At the r2SCAN+D3(BJ) level, La$_2$Y$_2$O$_4$I$_3$Br (space group I4mm) (remark: doubtful) shows a hole effective mass m$_h$* harmonically averaged over directions of 0.725 m_e. At the LDA level, C$_2$H$_6$Hg$_2$O$_6$Se$_2$ (space group C2/c) (at 6 gigapascals) shows a hole effective mass m$_h$* harmonically averaged over directions of 1.647 m_e. At the rMS-RPBEl level, C$_{10}$H$_6$B$_2$F$_4$N$_4$ (space group C2/m) (remark: doubtful) shows a hole effective mass m$_h$* harmonically averaged over directions of 2.479 m_e. According to PBEsol, BaPd2S4 (space group P21/m) (-1.6% biaxial strain in the (001) plane) has a hole effective mass m$_h$* harmonically averaged over directions of 1.300 m_e, an E(ε) − E(0) of 2.664 meV per atom and an average in-plane stress (σ$_{xx}$ + σ$_{yy}$)/2 (tensile > 0) of -1.186 GPa. At the r²SCAN level, scandium orthoniobate (space group I4$_1$/amd) shows a hole effective mass m$_h$* harmonically averaged over directions of 1.388 m_e. At the LDA level, CsAlAsH (space group P3m1) (+2.4% biaxial strain in the (0001) plane, other dimensions held) shows a hole effective mass m$_h$* harmonically averaged over directions of 1.444 m_e, an E(ε) − E(0) of 8.284 meV per atom and an average in-plane stress (σ$_{xx}$ + σ$_{yy}$)/2 (tensile > 0) of 2.438 GPa. According to PBEsol, CuFeBr$_2$I$_2$ (space group P1) ((001) biaxial strain, ε$_∥$ = +2%, ε$_⊥$ = 0) has a hole effective mass m$_h$* harmonically averaged over directions of 1.285 m_e, a highest spin moment of any atom of 3.476 μB, an E(ε) − E(0) of 1.058 meV per atom and an average in-plane stress (σ$_{xx}$ + σ$_{yy}$)/2 (tensile > 0) of 0.245 GPa. At the r²SCAN level, MgBe$_3$Se$_4$ (space group P$\bar{4}$3m) shows a hole effective mass m$_h$* harmonically averaged over directions of 0.457 m_e, a G$_{VRH}$ of 37.64 GPa, a Hill Young's modulus E$_H$ of 95.94 GPa, an elastic stiffness constant C$_{11}$ of 107.4 GPa and an elastic stiffness constant C$_{12}$ of 52.61 GPa. According to LDA, Al$_3$GaO$_4$ (space group C2) (under biaxial strain of +2% in the (001) plane) has a hole effective mass m$_h$* harmonically averaged over directions of 1.290 m_e. At the r2SCAN+D3(BJ) level, gallium monosulfide (space group R$\bar{3}$m) (uniaxial strain ∥ [11$\bar{2}$0]: +2.4%) shows a hole effective mass m$_h$* harmonically averaged over directions of 0.449 m_e, an E(ε) − E(0) of 3.927 meV per atom and a σ (uniaxial, tension positive) of 2.434 GPa. According to vdW-DF3-opt1, Ga$_2$AlBN$_4$ (space group P$\bar{6}$m2) has a hole effective mass m$_h$* harmonically averaged over directions of 0.448 m_e. According to optB88-vdW, Tl$_2$SnSe$_3$ (space group P$\bar{1}$) has a hole effective mass m$_h$* harmonically averaged over directions of 0.346 m_e. According to optB86b-vdW, C$_6$H$_8$N$_2$O$_2$ (space group P2$_1$/c) (at 4 gigapascals) has a hole effective mass m$_h$* harmonically averaged over directions of 2.038 m_e. At the r²SCAN level, Cu$_3$TaS$_3$Te (space group R3m) (uniaxial strain ∥ [1$\bar{1}$00]: +2%) shows a hole effective mass m$_h$* harmonically averaged over directions of 0.644 m_e, an E(ε) − E(0) of 1.463 meV per atom and a σ (uniaxial, tension positive) of 1.151 GPa. At the TPSS level, CdPb4S4Se (space group R3m) shows a hole effective mass m$_h$* harmonically averaged over directions of 0.253 m_e. At the SCAN level, Zn$_2$PbS$_3$ (space group P$\bar{3}$m1) (remark: doubtful: the gap is so narrow that the bands may be inverted) shows a hole effective mass m$_h$* harmonically averaged over directions of 0.402 m_e.